## aluminium nitride, Be_Al-Mg_Al complex, charge 0, spin 1, about C1 symmetry, nucleus: Al with 4 N at 1.87 to 1.90 Å, 1.88 Å from the atom with the most spin
DD-PBE0 on HSE06 geometries results
²⁷Al quadrupolar coupling constant: 4.73 MHz
local spin population from Voronoi analysis: -0.001 electrons

## α-Al2O3 [R-3c], Ta on Al's site, charge 0, spin 1, about C3 symmetry, nucleus: Al with 6 O at 1.84 to 1.97 Å, 2.85 Å from the atom with the most spin, mean of 3 alike
PBEsol on HSE06 geometries results
²⁷Al quadrupolar coupling constant: -2.09 MHz
local spin population from Voronoi analysis: 0.009 electrons